Simulation summary

SevenNet-l3i5 (machine-learned potential) gives zinc replacing indium (site 3 of 3) in ordered In₀.₈₇₅Ga₀.₁₂₅As [I4̄m2, #119] (substitution level 1/14) a substitution energy E_sub of -0.16 eV.
r2SCAN meta-GGA predicts that Zr substituting for Y (17-fold site) in Y3Ag3Ga8 [C2/m] (1 in 6) has a substitution energy E_sub of 1.22 eV.